DFT results

Li₂Au₂SeS (C2/m, No. 12), under biaxial strain of +0.5% in the (010) plane / r2SCAN (remark: doubtful: two programs disagree under PBEsol) / calculated band gap: 1.25 eV
Nb₂MoRu (P4/mmm, No. 123) / PBEsol+DMFT / calculated band gap: 0.00 eV
C₇H₆N₄S (P1̄, No. 2) / r²SCAN+rVV10 / calculated band gap: 2.14 eV
YPd₅Al₄ (P4/mmm, No. 123) / HISS / calculated band gap: 0.00 eV
WV₄ (I4/m, No. 87) / r2SCAN / calculated band gap: 0.00 eV
MgCrF6 (R-3) / HSE06 (remark: doubtful) / calculated band gap: 3.04 eV
LaNiSnGe₂ (I4mm, No. 107) / PBEsol+SOC / calculated band gap: 0.00 eV
C₄H₆O₂ (Fdd2, No. 43) / HSEsol / calculated band gap: 6.15 eV
Ba₃Mg₄Zn₂Sb₆ (P31m, No. 157), -2.4% [112̄0] uniaxial strain, lateral dimensions fixed / r2SCAN / calculated band gap: 0.79 eV
MgLaNi₂Ga₂ (P3̄m1, No. 164) / MVS / calculated band gap: 0.00 eV
Si₇C₅Ge₂ (R3m, No. 160), pressurized to 1 GPa / rVV10 / calculated band gap: 0.00 eV
Ge3Si2C (P3m1), -2% biaxial strain in the (10-10) plane / r2SCAN / calculated band gap: 0.00 eV